Calculated properties

* stannite CdCu2SiTe4 (space group I-42m), biaxially strained by +3% in the (110) plane: DFT-r2SCAN strain energy 15.05 meV/atom, average in-plane stress (σxx + σyy)/2 (tensile > 0) 2.787 GPa